1. MgHgSi2P4 (space group #82): r²SCANh net moment 0.00 μB per atom
2. CsCl-type TlI(110) slab (space group #221): r²SCAN+rVV10 ionization potential 5.68 eV [experiment: TlI (Cmcm): ionisation energy = 5.6 eV (p-type)]
3. lutetium nitride Lu6N5 (space group #12): r2SCAN net moment 0.00 μB per atom
4. cesium neodymium copper telluride CsNdCuTe3 (space group #63): r2SCAN volume 37.1 Å³ per atom
5. zirconium nickel silicide ZrNiSi2 (space group #63): r2SCAN shear modulus 79 GPa, Young's modulus 206 GPa
6. Ba3SrSb2O9 (space group P-1): r2SCAN density 5.99 g/cm³, energy above competing phases -42 meV/atom, cohesive energy 5.11 eV/atom
7. elpasolite Cs2LiLaCl6: r²SCAN+rVV10 shear modulus 12 GPa, Young's modulus 32 GPa
8. BaIn4 (space group I4/mmm): r2SCAN net moment 0.00 μB per atom